vdW-DF-C09 gives RuMoGe₄ (P2₁/m, No. 11) a density of states within about 0.4 eV of the Fermi level of 0.428 states/eV per atom. PBEsol predicts that a neutral phosphorus antisite on the nitrogen site (site 1 of 2) in Al₅N₄P (I-4m2, No. 119) (periodic cell with 50 atoms) has a density of states within about 0.4 eV of the Fermi level of 0.076 states/eV per atom. MS-PBEl predicts that a neutral indium monovacancy in InSc₂MgN (P4/mmm, No. 123) (periodic cell with 30 atoms) has a density of states within about 0.4 eV of the Fermi level of 0.367 states/eV per atom. r²SCAN gives Y₃LuN₂Bi₂ (Imma, No. 74) a density of states within about 0.4 eV of the Fermi level of 0.090 states/eV per atom and an energy of mixing from Y2NBi and Lu2NBi in the P4/nmm structure of 17.49 meV/atom.